Simulation summary

Calculations on the band of the O-H stretch of hydrogen-bonded OH bonded to Si (one mode per cell) at the reacting site before the step Hf-O-H* + SiMe3(NMe2) → Hf-O-SiMe3* + HNMe2 (earlier: HfCl4 binds at O-H and loses Cl as HCl, then H2O replaces the grafted group's Cl with OH, releasing HCl (three times)) on α-cristobalite SiO2(101) with 4.9 single silanols per nm² (1.6 nm² cell) with DFT (PBEsol) (remark: not checked against measurements) yield an IIR per cell (E ⊥ surface) of 240 km/mol.